First-principles data

According to WC, HfSiC2 in No. 186 has a conduction-band effective mass of 0.31 m₀.

According to DFT-PBEsol, ordered Ga0.75Al0.25P0.5As0.5 in No. 160 (biaxial ε_∥ = +2%, (11-20) plane) (remark: without LO-TO splitting) has a highest phonon wavenumber at q = 0 (without LO–TO splitting) of 412 cm-1.

According to DFT-r2SCAN, Zn4SSe2Te in Cm has a directionally averaged hole effective mass (harmonic mean) of 0.304 m₀.

At the PET-OMAD-S (machine-learned potential) level, In5N3As2 in No. 5 (remark: without LO-TO splitting) shows a highest phonon wavenumber at q = 0 (without LO–TO splitting) of 508 cm-1.